DFT results

a-SiO₂ (4.1 OH/nm²), reaction Ru(acac)2(CO)2 → Ru(acac)2(CO)* + CO (Ru(acac)2(CO)2 = bis(acetylacetonato)dicarbonylruthenium) at a full inhibitor layer of (dimethylamino)trimethylsilane (bound by SiMe3(NMe2) + H* → SiC3H9* + C2H7N; 2.8 per nm²), less one molecule per cell,, 1.45 nm² surface unit cell, gas-phase pressure of 10 Pa by transition-state theory on HSE06-D3(BJ)//r2SCAN+rVV10 (remark: not checked against measurements; an unconfirmed saddle; crowded by its periodic images; one patch of a glass that a learned potential made; the slab has a lower form; with estimated vibrations) -> log10 of the rate constant of the reaction from the adsorbed state in s⁻¹ (250 °C) -7.3
amorphous Si3N4 with 4.3 NH2 and 4.3 NH per nm², reaction N-H* + Hf(MeCp)2Me2 → N-Hf(MeCp)2Me* + CH4 (Hf(MeCp)2Me2 = dimethylbis(methylcyclopentadienyl)hafnium) at a full inhibitor layer of acetic acid (bound by AcOH + NH2* → C2H3O2* + NH3; 4.3 per nm²), 1.16 nm² cell, gas at 10 Pa by transition-state theory on rev-vdW-DF2//r2SCAN+rVV10 (remark: not checked against measurements; its edge-sharing tetrahedra may be unusually reactive; one patch of a glass that a learned potential made; the slab has a lower form; with estimated vibrations) -> log10 of the rate constant of the reaction from the adsorbed state in s⁻¹ (250 °C) -14.2
amorphous Al2O3 with 7.2 OH per nm², reaction O-[C3H9Si]* + AlMe3 → O-AlMe2* + [C3H9Si]Me (AlMe3 = trimethylaluminium) at a full inhibitor layer of (dimethylamino)trimethylsilane (bound by SiMe3(NMe2) + H* → SiC3H9* + C2H7N; 2.7 per nm²), 1.11 nm² cell, gas at 10 Pa by transition-state theory on optB88-vdW//r2SCAN+rVV10 (remark: not checked against measurements; one patch of a glass that a learned potential made; the slab has a lower form; with estimated vibrations) -> log10 of the rate constant of the reaction from the adsorbed state in s⁻¹ (250 °C) -0.6
AlN(0001) with 3/4 ML NH₂ and 1/4 ML NH₃ on the top-layer Al atoms, reaction N-H* + Ru(tmm)(CO)3 → N-Ru(CO)3(tmm·H)* (with one of the surface's NH2 pulled off it and onto the Ru in the product's settled form, so that the unit has no bond to the surface; Ru(tmm)(CO)3 = tricarbonyl(trimethylenemethane)ruthenium), 1.00 nm² surface unit cell, gas-phase pressure of 10 Pa by transition-state theory on optB88-vdW//r2SCAN+rVV10 (remark: r2SCAN+rVV10 missed its lab check on sticking probabilities; a lower path may exist; other bonds change too; the polar slab has an unscreened field; with estimated vibrations) -> log10 of the rate constant of the reaction from the adsorbed state in s⁻¹ (250 °C) -8.8
bare W(110), reaction [C5H7O2]* + Zr(NMe2)4 → NMe2* + [C5H7O2]Zr(NMe2)3* (Zr(NMe2)4 = tetrakis(dimethylamido)zirconium) at a full inhibitor layer of acetylacetone (enol) (bound by Hacac → C5H7O2* + ½ H2; 2.7 per nm²), 1.48 nm² cell, gas at 10 Pa by transition-state theory on optB88-vdW//r2SCAN+rVV10 (remark: not checked against measurements; a higher saddle may lie on the way; with estimated vibrations) -> log10 of the rate constant of the reaction from the adsorbed state in s⁻¹ (250 °C) -19.5
a-HfO₂ (6.7 OH/nm²), reaction O-H* + Hf(MeCp)2Me2 → O-Hf(MeCp)Me2* + MeCpH (Hf(MeCp)2Me2 = dimethylbis(methylcyclopentadienyl)hafnium) at a full inhibitor layer of butanethiol (bound by BuSH + OH* → C4H9S* + H2O; 3.3 per nm²), less one molecule per cell,, 1.19 nm² surface unit cell, gas-phase pressure of 10 Pa by transition-state theory on optB88-vdW//r2SCAN+rVV10 (remark: not checked against measurements; an unconfirmed saddle; one patch of a glass that a learned potential made; with estimated vibrations) -> log10 of the rate constant of the reaction from the adsorbed state in s⁻¹ (250 °C) 0.1
a-TiO₂ (4.1 OH/nm²), reaction MoCl5 → MoCl4* + Cl* at a full inhibitor layer of bis(dimethylamino)dimethylsilane (bound by SiMe2(NMe2)2 + H* → SiC4H12N* + C2H7N; 2.0 per nm²), less one molecule per cell,, 1.46 nm² surface unit cell, gas-phase pressure of 10 Pa by transition-state theory on HSE06-D3(BJ)//r2SCAN+rVV10 (remark: not checked against measurements; from a constrained structure, not a true saddle; one patch of a glass that a learned potential made; with estimated vibrations) -> log10 of the rate constant of the reaction from the adsorbed state in s⁻¹ (400 °C) 9.6
Ge(100)-2×1:H, with a single H on every dimer atom, reaction PCl3 → PCl2* + Cl*, 1.28 nm² surface unit cell, gas-phase pressure of 10 Pa by transition-state theory on HSE06-D3(BJ)//r2SCAN+rVV10 (remark: r2SCAN+rVV10 missed its lab check on sticking probabilities; a lower path may exist; a structure isn't fully relaxed; other bonds change too; the saddle may be that of another motion; with estimated vibrations) -> log10 of the rate constant of the reaction from the adsorbed state in s⁻¹ (250 °C) -9.9
model native oxide of W: a-WO₃, 4.1 OH nm⁻², reaction [C4H9O3P]H* + Ru(EtCp)2 → [C4H9O3P]Ru(EtCp)* + EtCpH (Ru(EtCp)2 = bis(ethylcyclopentadienyl)ruthenium) at a full inhibitor layer of butylphosphonic acid (bound by BuPO3H2 + OH* → PC4H10O3* + H2O; 1.4 per nm²), less one molecule per cell,, 1.46 nm² surface unit cell, gas-phase pressure of 10 Pa by transition-state theory on HSE06-D3(BJ)//r2SCAN+rVV10 (remark: not checked against measurements; one patch of a glass that a learned potential made; with estimated vibrations) -> log10 of the rate constant of the reaction from the adsorbed state in s⁻¹ (250 °C) -11.4
hydroxylated m-ZrO₂(1̄11) with 4.5 bridging OH/nm², reaction [C4H8O]H* + MoO2Cl2 → [C4H8O]MoOCl2(OH)* at a full inhibitor layer of butanal (bound by butanal + H* → C4H9O*; 3.0 per nm²), less one molecule per cell,, 1.33 nm² surface unit cell, gas-phase pressure of 10 Pa by transition-state theory on HSE06-D3(BJ)//r2SCAN+rVV10 (remark: not checked against measurements; with estimated vibrations) -> log10 of the rate constant of the reaction from the adsorbed state in s⁻¹ (400 °C) -5.4
Cu2O(100) with 5.6 bridging OH per nm² (a model of copper's native oxide), reaction RuCpEt(CO)2 → Ru(C5H5)(CO)2* + Et* (RuCpEt(CO)2 = dicarbonyl(cyclopentadienyl)(ethyl)ruthenium), 1.43 nm² cell, gas at 10 Pa by transition-state theory on rev-vdW-DF2//r2SCAN+rVV10 (remark: this method missed its lab check on sticking probabilities; the saddle covers only part of the step; with estimated vibrations) -> log10 of the rate constant of the reaction from the adsorbed state in s⁻¹ (250 °C) 0.0
SiC (4H polytype, (0001) surface, one OH bound to each top Si), reaction O-H* + MoOCl4 → O-MoCl4(OH)*, 0.98 nm² surface unit cell, gas-phase pressure of 10 Pa by transition-state theory on rev-vdW-DF2//r2SCAN+rVV10 (remark: this method missed its lab check on sticking probabilities; a lower path may exist; an electron probably moves on adsorption; on the hexagonally stacked one of this polytype's two terraces; with estimated vibrations) -> log10 of the rate constant of the reaction from the adsorbed state in s⁻¹ (250 °C) -0.2
clean Ru(0001) surface, reaction [C2H3O2]* + Hf(NMe2)4 → NMe2* + [C2H3O2]Hf(NMe2)3* (Hf(NMe2)4 = tetrakis(dimethylamido)hafnium) at a full inhibitor layer of acetic acid (bound by AcOH → C2H3O2* + ½ H2; 7.6 per nm²), less one molecule per cell,, 1.57 nm² surface unit cell, gas-phase pressure of 10 Pa by transition-state theory on rev-vdW-DF2//r2SCAN+rVV10 (remark: not checked against measurements; with estimated vibrations) -> log10 of the rate constant of the reaction from the adsorbed state in s⁻¹ (250 °C) -12.8
amorphous MoO₃ with 4.1 OH/nm² (model of the native oxide on Mo), reaction EtOH → OEt* + H* (by O-H scission; EtOH = ethanol), 1.46 nm² surface unit cell, gas-phase pressure of 10 Pa by transition-state theory on rev-vdW-DF2//r2SCAN+rVV10 (remark: this method missed its lab check on sticking probabilities; a lower path may exist; one patch of a glass that a learned potential made; with estimated vibrations) -> log10 of the rate constant of the reaction from the adsorbed state in s⁻¹ (250 °C) 1.8
TiN(100) (clean surface), reaction [C6H6N]* + Mo(PhEt)2 → [C6H6N]Mo(PhEt)* + PhEt (Mo(PhEt)2 = bis(ethylbenzene)molybdenum) at a full inhibitor layer of aniline (bound by aniline → C6H6N* + ½ H2; 4.5 per nm²), 1.78 nm² surface unit cell, gas-phase pressure of 10 Pa by transition-state theory on optB88-vdW//r2SCAN+rVV10 (remark: not checked against measurements; from a constrained structure, not a true saddle; with estimated vibrations) -> log10 of the rate constant of the reaction from the adsorbed state in s⁻¹ (250 °C) -46.2
clean Mo(110) surface, reaction MoO2Cl2 → MoO2Cl2* (between the inhibitors) at a full inhibitor layer of butylamine (bound by BuNH2 → C4H10N* + ½ H2; 5.9 per nm²), 1.54 nm² surface unit cell, gas-phase pressure of 10 Pa by transition-state theory on optB88-vdW//r2SCAN+rVV10 (remark: not checked against measurements; from a constrained structure, not a true saddle; the adsorbed precursor is ionized, so this holds only at about one per cell; the inhibitors move aside, over an unknown barrier; the top may be a constrained point on the way into the layer; with estimated vibrations) -> log10 of the rate constant of the reaction from the adsorbed state in s⁻¹ (400 °C) -5.2
clean TiSi₂(001) with the C54 structure, reaction EtOH → C2H5O* + H* (by C-H scission, with further changes of bonds; EtOH = ethanol), 1.57 nm² surface unit cell, gas-phase pressure of 10 Pa by transition-state theory on rev-vdW-DF2//r2SCAN+rVV10 (remark: this method missed its lab check on sticking probabilities; the slab has a lower form; with estimated vibrations) -> log10 of the rate constant of the reaction from the adsorbed state in s⁻¹ (250 °C) 2.2
Si(100)-2×1:H, with a single H on every dimer atom, reaction PCl3 → PCl2* + Cl* (opening one of the surface's Si-Si bonds), 1.18 nm² surface unit cell, gas-phase pressure of 10 Pa by transition-state theory on ωB97M-V//r2SCAN+rVV10 (remark: r2SCAN+rVV10 missed its lab check on sticking probabilities; with estimated vibrations) -> log10 of the rate constant of the reaction from the adsorbed state in s⁻¹ (250 °C) -5.2